With DD-r²SCAN + one-dimensional multiphonon theory with HSE06 coupling, we obtain for Mg on Al's site next to interstitial H in wurtzite AlN (P63mc) (net spin 1 μB at charge +1 and 0 μB at charge 0) (remark: from an extrapolated curve; near or past the s-wave limit, so it only shows fast capture; such values missed their lab check badly, and real capture can be far faster) a hole-capture cross section of the 0 charge state at 300 K, direct multiphonon process of 1.2e-13 cm².
With HISS + one-dimensional multiphonon theory with HSE06 coupling, we obtain for a C vacancy neighboring N at the C position in 4H-silicon carbide (on the hexagonal site of C and the quasi-cubic site of C, net spin 0 μB at charge +3 and 1 μB at charge +2, in a metastable form at charge +2) (remark: the pair isn't bound at some charges; from an extrapolated curve; other routes probably dominate; such values missed their lab check badly, and real capture can be far faster) a direct multiphonon-emission cross section for conduction-band electron capture at 300 K, q = +3 of 4.1e-22 cm².
With HISS + one-dimensional multiphonon theory with HSE06 coupling, we obtain for W at the Hf position in hafnium oxide (#29) (net spin 1 μB at charge -3 and 0 μB at charge -4) (remark: the repulsion is overstated; such values missed their lab check badly, and real capture can be far faster) a direct multiphonon-emission cross section for conduction-band electron capture at 300 K, q = -3 of 2.3e-20 cm².